First-principles data

isolated system of one neutral krypton atom and one neutral platinum atom, lowest electronic state found by scalar-relativistic r2SCAN -> HOMO level at 1.4 Å separation -5.78 eV, HOMO level at 1.5 Å separation -5.74 eV, HOMO level at 1.6 Å separation -5.72 eV, HOMO level at 1.8 Å separation -5.68 eV, HOMO level at 2 Å separation -5.11 eV, HOMO level at 2.2 Å separation -4.72 eV